How well do first-principles methods describe TmFe4B (P6/mmm)?

Lattice constant a. Calculations give 5.023 Å with DFT (PBE). Measurements give 5.023 Å (CeCo4B type, 298 K) and 5.031 Å (CeCo4B type, 298 K).

Lattice constant c. Calculations give 7.016 Å with DFT (PBE). In the lab it is 6.97 Å (CeCo4B type, 298 K) and 6.977 Å (CeCo4B type, 298 K).